Simulation summary

According to MACE-MPA-0 (machine-learned potential), CsMoO₃ [No. 221] has a cell volume per atom of 14.2 Å³/atom.